Computed values

1. chalcopyrite CuBSe2 (I-42d), uniaxial ε_[110] = +3%, ε_⊥ = 0: DFT (r2SCAN) lowest optical phonon at the zone centre (negative if imaginary) 73.32 cm⁻¹, mean electronic relative permittivity 8.854, long-wavelength refractive index (mean over directions) 2.975
2. Ti3Mo2Cu (P4/mmm): PET-OMat-S (machine-learned potential) lowest optical phonon at the zone centre (negative if imaginary) 49.66 cm⁻¹
3. TeSeO6 (R-3), +2.4% uniaxial deformation along [0001]: DFT (r2SCAN) lowest optical phonon at the zone centre (negative if imaginary) 226.0 cm⁻¹, mean electronic relative permittivity 5.514, long-wavelength refractive index (mean over directions) 2.348
4. MgCd4SSe4 (R3m): PET-OMAD-S (machine-learned potential) lowest optical phonon at the zone centre (negative if imaginary) 23.36 cm⁻¹